Computed values

Task: estimate the HSE result for O replacing C in 4H-SiC (4H polytype, charge +1, spin 1/2, on the hexagonal site of C, about Cs symmetry, nucleus: Si with 4 C at 1.88 to 1.89 Å, 3.09 Å from the atom with the most spin, mean of 2 alike).
Answer: N↑ − N↓ in the atom's Voronoi cell 0.011 electrons, atomic s spin population ρ_s (PAW sphere) 0.004 electrons and atomic p spin population ρ_p (PAW sphere) 0.003 electrons

Task: estimate the r2SCAN on HSE06 geometries result for the Sn–vacancy pair (Vac_Si–Sn_Si) in Si (charge -1, spin 1/2, about C2h symmetry, nucleus: Si with 4 Si at 2.35 to 2.36 Å, 3.89 Å from the atom with the most spin, mean of 4 alike) (remark: sensitive to the k-mesh).
Answer: N↑ − N↓ in the atom's Voronoi cell 0.017 electrons

Q: What does DD-PBE0 on HSE06 geometries give for the H–F complex (H_i–F_i) in monoclinic HfO2 (charge -1, spin 1/2, about C1 symmetry, nucleus: Hf with 7 O at 2.04 to 2.25 Å, 5.67 Å from the atom with the most spin) (remark: this charge is never the stable one)?
A: The N↑ − N↓ in the atom's Voronoi cell is 0.007 electrons.

Task: estimate the PBEsol on HSE06 geometries result for interstitial Si in beta-Si3N4 in P63/m (charge +3, spin 1/2, about Cs symmetry, nucleus: Si with 4 N at 1.64 to 1.81 Å and 2 Si at 2.44 to 2.46 Å, part of the defect, 2.46 Å from the atom with the most spin).
Answer: N↑ − N↓ in the atom's Voronoi cell 0.005 electrons

Q: What does PBEsol on HSE06 geometries give for the N–Mg complex (N_O–Mg_Si) in α-quartz SiO2 in No. 154 (charge +1, spin 1, about C1 symmetry, nucleus: Si with 3 O at 1.59 to 1.60 Å and 1 N at 1.93 Å, 1.93 Å from the atom with the most spin)?
A: The N↑ − N↓ in the atom's Voronoi cell is 0.045 electrons.